Within r2SCAN, Mn substituting for Al at the coincidence interface of NiAl(110) with Si-terminated 3C-SiC(111) (most stable site, one solute atom per 1.16 nm², matched at 10:14 surface cells, rotated by 10.9°, SiC strained by 1.4% and -0.6%) (remark: an idealized interface, with no sites tried inside the SiC) is found to have a Voronoi volume of the Mn solute of 13.6 Å³.